DFT results

Crystal  Space group  Functional  N_5d(E_F) of W in states/(eV·W atom)  N_3d(E_F) of Co in states/(eV·Co atom)  N_5d(E_F) of Pt in states/(eV·Pt atom)
WCoPt2  I4/mmm  r²SCAN  1.46  0.70  0.42